Calculated properties

Within LAK on r2SCAN geometries, an O atom (bonded to 2 In and 1 Ga; 3.44 Å from the defect) at interstitial H (charge -1; as H on metal; nearest metals Zn at 1.7 Å, Ga at 1.7 Å, Ga at 3.1 Å, In at 3.4 Å and In at 3.4 Å) in amorphous InGaZnO4 (remark: such values missed their lab check; a learned potential made the glass; usually not the lowest form at this charge; includes a lasting rearrangement of the glass) is found to have a quadrupole coupling C_Q of ¹⁷O of 5.26 MHz.